Calculated properties

regular Si-Si bond + Cl near the SiO2/Si(001) interface (model 2), depth in Si = 1.9 Å, relative to interface 1 | HISS (remark: one site in one model; a lower state of another sort isn't counted; not checked against measurements) | binding energy with respect to atomic Cl (positive = exothermic binding), q = 0 → 0: 1.19 eV